First-principles data

triclinic ordered AgIn0.5Ga0.5Te0.5Se1.5 [#1] | LDA (remark: doubtful: it includes the strain energy of another functional's geometry) | energy of mixing from Ag2In2TeSe3 and Ag2Ga2TeSe3 in the C2 structure 1.239 meV/atom